intermetallic Pd2AuCu4 (Cmcm) by LDA (remark: doubtful: it includes the strain energy of another functional's geometry) => energy relative to the composition-weighted average of Au3Cu4 and Pd3Cu4 in their I4/mmm forms -22.14 meV per atom
intermetallic PdAu5Cu8 (Cmmm) by EAM (force field) (remark: doubtful: the cell and its end members may not have kept one structure) => energy relative to the composition-weighted average of Au3Cu4 and Pd3Cu4 in their I4/mmm forms 5.775 meV per atom